DD-PBE0 on HSE06 geometries gives a Mo-on-Ti substitution (Mo_Ti) in tetragonal strontium titanate (charge -1, spin 3/2, about C4h symmetry, nucleus: Ti with 6 O at 1.88 to 1.99 Å, 3.9 Å from the atom with the most spin, mean of 6 alike) (remark: hardly checked against measurements for such a metal; much of the isotropic part may be the PAW potential's error; some of the distortion may be the host's own; the orbital term is left out, and may be large) an isotropic hyperfine parameter a for ⁴⁷Ti of 1.82 MHz.